{"formula": "Ti2Al", "sg": "P-62m", "case": "(10-10)-oriented surface, 17.3 Å film", "xc": "GGA-PBEsol", "near-Fermi-level density of states (DOS, window half-width ≈ 0.2 eV) [states/eV per atom]": 0.798}